GGA-PBEsol gives the band of the Si-H stretch of SiH bonded to Ge and two Si (2 modes per cell) at the reacting site before the step H* + H* → H2(g) (at two bonded surface atoms (Si-H and Ge-H)) on H-covered Si(110) (1.3 nm² cell) a bond length averaged over the stretching bonds of 1.508 Å.

rev-vdW-DF2 gives the band of the Si-Cl stretch of Cl bonded to Si (mixed with the skeletal bend at SiH bonded to Cl and two O; one mode per cell) at the reacting site after the step O-SiHCl2* + H2O → O-SiHCl(OH)* + HCl (earlier: SiHCl3 binds at O-H and loses Cl as HCl) on OH-terminated amorphous SiO$_2$ (4.1 OH nm⁻²) (1.5 nm² per periodic cell) (remark: one small patch, and a learned potential made the glass; the product may have lower forms) a bond length averaged over the stretching bonds of 2.090 Å.

r²SCAN+rVV10 predicts that the band of the N-H stretch of hydrogen-bonded NH2 bonded to two Si (the higher in wavenumber of 2 such; one mode per cell) at the reacting site before the step N-MoF5* + N2H4 → N-MoF4(NHNH2)* + HF (earlier: MoF6 binds at N-H and loses F as HF; one surface proton had also moved) on β-Si3N4(0001) with 6.0 NH2 and 6.0 NH per nm² (1.5 nm² cell) has a bond length averaged over the stretching bonds of 1.044 Å, an interatomic force constant along the bond axis, from the Cartesian Hessian of 29.1 eV/Å² and a d(H···N) of 1.80 Å.

GGA-PBEsol gives the band of the Hf-Cl stretch of Cl bonded to Hf (mixed with the skeletal bend at Hf bonded to three Cl and three O; skeletal bend at Hf bonded to Cl and six O; one mode per cell) at the reacting site before the step O-HfCl3* + H2O → O-HfCl2(OH)* + HCl (earlier: HfCl4 binds at O-H and loses Cl as HCl) on hydroxylated monoclinic HfO2(-111), with 2.3 terminal OH and 2.3 bridging OH per nm² (1.3 nm² cell) a bond length averaged over the stretching bonds of 2.345 Å.